Computed values

Q: What does r2SCAN+rVV10 give for Na2SnBi (#123)?
A: The mass density is 5.84 g cm⁻³, the energy relative to the most stable decomposition products is 46 meV per atom, the cohesive energy is 2.37 eV per atom and the total DOS at the Fermi energy is 0.41 per eV per atom.

Task: estimate the r²SCAN result for the Cd4TeSe3 (100) surface (#25).
Answer: surface energy σ 0.3 J/m2

Task: estimate the DD-RSH-CAM with spin-orbit coupling result for Sc2Se3 (#70).
Answer: offset of the lowest direct gap above the band gap calculated with DD-RSH-CAM 0.01 eV

Q: What does r2SCAN+rVV10 give for Bi2SbS4Br (#12)?
A: The E_f is -0.5 eV per atom.

Task: estimate the r²SCAN result for a neutral O vacancy in Ti2WO6 (P-31m).
Answer: M_tot(with vacancy) − M_tot(pristine) 2.02 Bohr magnetons

Task: estimate the r²SCAN result for BeCdGe2As4 (#82) (remark: no self-trapped carrier was found).
Answer: self-trapping energy E_ST of a hole 0.00 eV

Task: estimate the RPBE result for the (100) surface of Pd3Se4 (C2/m).
Answer: surface energy σ 0.3 J/m2

Task: estimate the r2SCAN+rVV10 result for the Li3SbS4 (010) surface (#31) (atoms: as cut).
Answer: semilocal ionization energy 6.01 eV and EA (semi-local DFT) 3.39 eV

Task: estimate the r²SCAN result for Ca2AgAu2 (#71).
Answer: incompressibility 62 GPa

Q: What does r²SCAN give for CoCu3Al6 (#156)?
A: The net magnetic moment μ is 0.0 μB per atom.

Q: What does r2SCAN+rVV10 give for In3AlO6 (R-3) (gap: HSE06, wavelength: 589, thickness: 500)?
A: The calculated E_P at the smallest direct gap is 0.00 eV.

Q: What does r²SCAN give for the (112) surface of AgAu5Ge (P4/mmm)?
A: The surface energy σ is 0.8 J/m2.